Cu6IrNi [P4/mmm, No. 123] | SOGGA | mean atomic volume 12 A^3/atom
RhCdF6 [R-3, No. 148] | SevenNet-0 (machine-learned potential) | mean atomic volume 15 A^3/atom